Computed values

We ran linear response in r2SCAN on Pr₄Ge₂Cl₃ (No. 164) and found that its λe-ph is 0.36.
We ran r2SCAN+rVV10 on cubic CdTe and found that its pressure coefficient of the mean refractive index is -8.49 10⁻³ per GPa, its largest stress-optical coefficient is 51.96 per TPa, its maximum M2 (longitudinal acoustic mode) is 23.80 10⁻¹⁵ s³/kg and its Brillouin figure (n⁷p²/ρv)_max is 7.9 10⁻⁹ m² s/kg.
We ran r²SCAN on rhombohedral Al₄C₃ and found that its theoretical density is 2.98 g/cm^3, its ΔE vs. competing phases is -220 meV/atom and its cohesive energy is 5.54 eV per atom. In the lab, it shows a density of 2.95 g/cm³ (hexagonal, 298 K).
When Sb₂S₃ (No. 14) is calculated with a photodiode's simulation (drift-diffusion, with HSE06's gap and AMSET on r2SCAN's bands), the PD bandwidth is 1.39 GHz, the η × f_3dB is 1.39 GHz, the photodiode saturation current density is 120.1 A/cm² and the quantum efficiency under 355 nm illumination is 100 %.